Calculated properties

3C-silicon carbide(110) surface, H-capped slab of thickness 4.6 Å by DFT-PBEsol → surface energy relative to the bulk and H2 molecules -0.060 J/m²
zinc-blende Sn$_{0.5}$Ge$_{0.5}$(110) surface, H-capped slab of thickness 11.0 Å by SevenNet-0 (machine-learned potential) → surface energy relative to the bulk and H2 molecules 0.206 J/m²
c-silicon(001) surface, H-capped slab of thickness 16.3 Å by DFT-PBEsol → surface energy relative to the bulk and H2 molecules 0.492 J/m²
hexagonal-diamond Ge (P63/mmc), (10-10) surface, 10.4 Å film, hydrogen-capped by DFT-PBEsol → surface energy relative to the bulk and H2 molecules 0.331 J/m²
hexagonal ordered Si$_{0.5}$Ge$_{0.5}$(10$\bar{1}$0) surface (No. 186), H-capped slab of thickness 10.2 Å by DFT-PBEsol → surface energy relative to the bulk and H2 molecules 0.239 J/m²